Simulation summary

BaAg$_2$SiSe$_2$S$_2$ in C2 by r2SCAN+rVV10 → magnitude of the S quadrupole coupling constant 15.9 MHz, highest S NQR frequency 8.78 MHz
CsScVF$_6$ in Imma by r2SCAN+U → magnitude of the Sc quadrupole coupling constant 14.0 MHz, highest Sc NQR frequency 2.96 MHz, electric field gradient (EFG) V$_{zz}$ at vanadium nuclei -2.32 ×10²¹ V/m², EFG asymmetry parameter η at the V site 0.39, magnitude of the V quadrupole coupling constant 2.92 MHz, highest V NQR frequency 0.616 MHz
LaMgAg$_2$In$_2$ in P$\bar{3}$m1 by DFT-r2SCAN → magnitude of the In quadrupole coupling constant 127 MHz, highest In NQR frequency 21.2 MHz
Zr$_3$Rh$_2$PdZnIn$_2$ in Amm2 by DFT-r2SCAN → magnitude of the In quadrupole coupling constant 139 MHz, highest In NQR frequency 22.3 MHz
C7H5ClN4O in P21/c by r2SCAN+rVV10 → magnitude of the Cl quadrupole coupling constant 78.9 MHz, highest Cl NQR frequency 39.5 MHz
TiPt$_2$Cu$_2$ in C2/m by DFT-r2SCAN → magnitude of the Cu quadrupole coupling constant 6.96 MHz, highest Cu NQR frequency 3.88 MHz
La$_2$NBr$_2$F in Ibam by DFT-r2SCAN → magnitude of the N quadrupole coupling constant 0.309 MHz, highest N NQR frequency 0.301 MHz, electric field gradient (EFG) V$_{zz}$ at bromine nuclei 1.96 ×10²¹ V/m², EFG asymmetry parameter η at the Br site 0.95, magnitude of the Br quadrupole coupling constant 14.6 MHz, highest Br NQR frequency 8.33 MHz
RbNa$_2$NiO$_2$ in I4/mmm by DFT-r2SCAN → magnitude of the Na quadrupole coupling constant 6.14 MHz, highest Na NQR frequency 3.09 MHz, electric field gradient (EFG) V$_{zz}$ at nickel nuclei 17.8 ×10²¹ V/m², EFG asymmetry parameter η at the Ni site 0.89, magnitude of the Ni quadrupole coupling constant 69.6 MHz, highest Ni NQR frequency 39.2 MHz
LiLuW$_2$O$_8$ in P2/c by DFT-r2SCAN → magnitude of the Lu quadrupole coupling constant 1060 MHz, highest Lu NQR frequency 215 MHz, electric field gradient (EFG) V$_{zz}$ at tungsten nuclei 23.4 ×10²¹ V/m², EFG asymmetry parameter η at the W site 0.84
Ti$_4$SnC$_2$S in P$\bar{6}$m2 by DFT-r2SCAN → magnitude of the S quadrupole coupling constant 3.70 MHz, highest S NQR frequency 1.85 MHz
ScAu$_3$Al$_2$ in P6$_3$/mmc by DFT-r2SCAN → magnitude of the Al quadrupole coupling constant 3.55 MHz, highest Al NQR frequency 1.07 MHz
ZnNiAu$_2$O$_6$ in C2/c by r2SCAN+U → magnitude of the Ni quadrupole coupling constant 6.57 MHz, highest Ni NQR frequency 3.39 MHz
CsNa$_2$VO$_4$ in I$\bar{4}$2m by DFT-r2SCAN → magnitude of the Na quadrupole coupling constant 4.01 MHz, highest Na NQR frequency 2.01 MHz, electric field gradient (EFG) V$_{zz}$ at vanadium nuclei -1.69 ×10²¹ V/m², EFG asymmetry parameter η at the V site 0.00, magnitude of the V quadrupole coupling constant 2.12 MHz, highest V NQR frequency 0.455 MHz
Th$_4$GeAsSe$_2$ in P2/m by r2SCAN+rVV10 → magnitude of the As quadrupole coupling constant 9.45 MHz, highest As NQR frequency 5.00 MHz
Co$_2$Ni$_3$Cu in P4/mmm by DFT-r2SCAN → magnitude of the Cu quadrupole coupling constant 3.88 MHz, highest Cu NQR frequency 1.94 MHz
YFe$_4$B$_4$ in P4$_2$/n by DFT-r2SCAN → magnitude of the B quadrupole coupling constant 1.20 MHz, highest B NQR frequency 0.602 MHz
BaMgBe2F8 in #12 by DFT-r2SCAN → magnitude of the Mg quadrupole coupling constant 6.52 MHz, highest Mg NQR frequency 1.91 MHz, electric field gradient (EFG) V$_{zz}$ at beryllium nuclei -0.156 ×10²¹ V/m², EFG asymmetry parameter η at the Be site 0.12, magnitude of the Be quadrupole coupling constant 0.200 MHz, highest Be NQR frequency 0.100 MHz
La$_2$MgGa$_7$ in P$\bar{4}$m2 by DFT-r2SCAN → magnitude of the Mg quadrupole coupling constant 7.15 MHz, highest Mg NQR frequency 2.15 MHz
MnCo$_2$Ni$_8$ in C2/m by DFT-r2SCAN → magnitude of the Co quadrupole coupling constant 19.2 MHz, highest Co NQR frequency 3.87 MHz
Ba$_2$Pd$_6$PtGe in C2/m by DFT-r2SCAN → magnitude of the Ge quadrupole coupling constant 64.8 MHz, highest Ge NQR frequency 10.8 MHz
Sc$_2$Ga$_2$Al in Fdd2 by DFT-r2SCAN → magnitude of the Ga quadrupole coupling constant 23.5 MHz, highest Ga NQR frequency 13.2 MHz, electric field gradient (EFG) V$_{zz}$ at aluminum nuclei 0.57 ×10²¹ V/m², EFG asymmetry parameter η at the Al site 0.86, magnitude of the Al quadrupole coupling constant 2.02 MHz, highest Al NQR frequency 0.545 MHz
K2Zr(BO3)2 in R-3m by DFT-r2SCAN → magnitude of the Zr quadrupole coupling constant 6.44 MHz, highest Zr NQR frequency 1.93 MHz, electric field gradient (EFG) V$_{zz}$ at boron nuclei 2.70 ×10²¹ V/m², EFG asymmetry parameter η at the B site 0.00, magnitude of the B quadrupole coupling constant 2.65 MHz, highest B NQR frequency 1.32 MHz
LaPd$_2$In in Pmma by DFT-r2SCAN → magnitude of the In quadrupole coupling constant 195 MHz, highest In NQR frequency 31.6 MHz
Sr$_2$Mg(OH)$_6$ in P2$_1$/c by DFT-r2SCAN → magnitude of the Mg quadrupole coupling constant 7.66 MHz, highest Mg NQR frequency 2.15 MHz